HSE06 gives HfMoCN (space group P31m) a compression modulus of 266 GPa.
PET-OMAD-S (machine-learned potential) gives TiRhAs (space group F-43m) a compression modulus of 175 GPa.
SevenNet-l3i5 (machine-learned potential) predicts that ZnCd3Ga2N2O4 (space group P1) has a compression modulus of 122 GPa.
PBEsol predicts that TaWMo2 (space group Imm2) has a compression modulus of 274 GPa.